NaSiB3 [R-3m]
functional: r2SCAN with the gap of HSE06, with independent particles
film extinction coefficient at 248 nm: 1.33
film refractive index at 248 nm: 3.97

(101) SnONH surface [Pnma]
functional: r2SCAN+rVV10
surface energy σ: 1.4 J m⁻²

La3Bi2Te3 [P4/nmm]
functional: PBEsol
bulk modulus B_0: 54 GPa

RhSn3 [Cmce]
functional: r2SCAN+rVV10
net magnetic moment μ: 0.0 μB per atom

Ti5Pt3 [P63/mcm]
functional: r2SCAN
mean atomic volume: 16 A^3/atom

ThCr2Si2-type TlCo2S2
functional: r2SCAN
bulk modulus B_0: 54 GPa

TmScRh2Te2 [I-42d]
functional: r2SCAN+rVV10
shear modulus μ: 53 GPa
Young's modulus: 139 GPa

OI-TiO2 [Pbca]
functional: r2SCAN
ρ: 4.78 g/cm^3
formation energy with respect to competing phases: 87 meV/atom
atomization energy per atom: 6.69 eV/atom
measured: density = 4130 kg/m³ (brookite); TiO2 (rutile, P42/mnm): cohesive energy = 6.6 eV per atom